Computed values

(100)-oriented LiF surface, reaction Li* + F* + SiI4(g) → Li vacancy + LiI(g) + SiFI3(g) at a top Li atom (originally bonded to 5 F), 1.18 nm² cell / HSE06-D3(BJ)//r2SCAN+rVV10 (remark: r2SCAN+rVV10 missed its lab check on which materials etch) / overall reaction energy per atom removed: 3.27 eV
bulk HfF4 (C2/c), etch reaction HfF4(s) + 4 Hhfac(g) → Hf(hfac)4(g) + 4 HF(g) / HSE06-D3(BJ)//r2SCAN+rVV10 (remark: only r2SCAN+rVV10 has a lab check's verdict) / overall reaction energy per atom removed: 1.85 eV
bulk ScF3 (Pm-3m), etch reaction ScF3(s) + 3 CH4(g) → Sc(CH3)3(g) + 3 HF(g) / RPBE//r2SCAN+rVV10 (remark: only r2SCAN+rVV10 has a lab check's verdict) / overall reaction energy per atom removed: 10.40 eV
SrF2(111), reaction Sr* + 2 F* + Hacac(g) → Sr vacancy + SrF(acac)(g) + HF(g) at a top Sr atom (originally bonded to 7 F), 1.29 nm² cell / ωB97M-V//r2SCAN+rVV10 (remark: r2SCAN+rVV10 missed its lab check on which materials etch) / overall reaction energy per atom removed: 6.29 eV
(101̄4)-oriented FeCl₂ surface, reaction Fe* + 2 Cl* + PMe3(g) → Fe vacancy + FeCl2(PMe3)(g) at a top Fe atom (originally bonded to 5 Cl), 1.50 nm² cell / RPBE//r2SCAN+rVV10 (remark: not checked against measurements; includes a rearrangement of the surface; its electronic state is in doubt; the vacancy's form may be peculiar to r2SCAN+rVV10) / overall reaction energy per atom removed: -0.88 eV
Co(0001) surface with an adatom, reaction Co* + 3 PF3(g) → Co(PF3)3(g) at the added Co atom (originally bonded to 3 Co), 1.31 nm² cell / r2SCAN+rVV10 (remark: not checked against measurements) / overall reaction energy per atom removed: -0.66 eV
MgCl₂(s) (R-3m), etch reaction MgCl2(s) + DME(g) → MgCl2(DME)(g) (DME = 1,2-dimethoxyethane) / RPBE//r2SCAN+rVV10 (remark: only r2SCAN+rVV10 has a lab check's verdict) / overall reaction energy per atom removed: 0.30 eV
amorphous HfO₂ (6.7 F nm⁻²), reaction Hf* + 4 F* + 2 Ga(NMe2)3(g) → Hf vacancy + HfF2(NMe2)2(g) + 2 GaF(NMe2)2(g) at a top Hf atom (originally bonded to 5 F and 1 O), 1.19 nm² cell / RPBE//r2SCAN+rVV10 (remark: r2SCAN+rVV10 missed its lab check on which materials etch; one patch of a glass that a learned potential made; the surface is metastable, as it has a lower form) / overall reaction energy per atom removed: 2.13 eV
defective α-AlF₃(011̄2) surface with one AlF₃ added as an ad-unit, reaction Al* + 3 F* + 3 HBr(g) → AlBr3(g) + 3 HF(g) at the added Al atom (originally bonded to 5 F), 1.92 nm² cell / r2SCAN+rVV10 (remark: this method missed its lab check on which materials etch) / overall reaction energy per atom removed: 4.18 eV
LaF3(0001), reaction La* + 3 F* + CH3COOH(g) → La vacancy + LaF2(CH3COO)(g) + HF(g) at a top La atom (originally bonded to 9 F), 1.33 nm² cell / HSE06-D3(BJ)//r2SCAN+rVV10 (remark: r2SCAN+rVV10 missed its lab check on which materials etch) / overall reaction energy per atom removed: 5.63 eV
F-covered monoclinic HfO₂(1̄11), 18.3 F atoms/nm², reaction Hf* + 4 F* + 2 HCOOH(g) → Hf vacancy + HfF2(HCOO)2(g) + 2 HF(g) at a top Hf atom (originally bonded to already come out onto the surface, 6.3 Å from its site, and has 6 F), in a rebuilt form of the surface, 1.31 nm² cell / r2SCAN+rVV10 (remark: this method missed its lab check on which materials etch; the surface has many rebuilt forms, and lower ones may exist; the surface is metastable, as it has a lower form) / overall reaction energy per atom removed: 3.14 eV
fluorinated α-Al₂O₃(0001) with 10.2 F/nm², reaction Al* + 3 F* + NH3(g) → Al vacancy + AlF3(NH3)(g) at a top Al atom (originally bonded to 3 F and 3 O), in a rebuilt form of the surface, 1.37 nm² cell / rev-vdW-DF2//r2SCAN+rVV10 (remark: not checked against measurements; the starting site has a lower form; the surface has many rebuilt forms, and lower ones may exist) / overall reaction energy per atom removed: 2.32 eV
β-ZrF4(-111), reaction Zr* + 4 F* + 2 Sn(acac)2(g) → Zr vacancy + ZrF2(acac)2(g) + 2 SnF(acac)(g) at a top Zr atom (originally bonded to 6 F), 1.80 nm² cell / rev-vdW-DF2//r2SCAN+rVV10 (remark: r2SCAN+rVV10 missed its lab check on which materials etch) / overall reaction energy per atom removed: 1.26 eV
YF3(010), reaction Y* + 3 F* + 3 SiCl4(g) → Y vacancy + YCl3(g) + 3 SiFCl3(g) at a top Y atom (originally bonded to 8 F), 1.66 nm² cell / ωB97M-V//r2SCAN+rVV10 (remark: r2SCAN+rVV10 missed its lab check on which materials etch) / overall reaction energy per atom removed: 5.21 eV
Y₂O₃(s) (Ia-3), etch reaction 1/2 Y2O3(s) + 3 HCl(g) + PMe3(g) → YCl3(PMe3)(g) + 1.5 H2O(g) / ωB97M-V//r2SCAN+rVV10 (remark: only r2SCAN+rVV10 has a lab check's verdict) / overall reaction energy per atom removed: -0.13 eV
LaCl₃(s) (P63/m), etch reaction LaCl3(s) + 3 H2(g) → LaH3(g) + 3 HCl(g) / ωB97M-V//r2SCAN+rVV10 (remark: only r2SCAN+rVV10 has a lab check's verdict) / overall reaction energy per atom removed: 11.01 eV